Simulation summary

Crystal & Space group & Theory & In 5p PDOS per atom integrated over occupied states & Barycentre of the filled part of the In 5p band referenced to the Fermi energy [eV] \\
\hline
Ba3Pt2In & P21/c, no. 14 & DFT-r2SCAN & 2.7 & -2.03 \\